Formula & Space group & Theory & Remark & Mixing energy relative to AlP and AlAs in the F$\bar{4}$3m structure [meV atom⁻¹] \\
\hline
tetragonal Al$_{2}$AsP & P$\bar{4}$m2 & HSE & doubtful: it includes the strain energy of another functional's geometry & 7.384 \\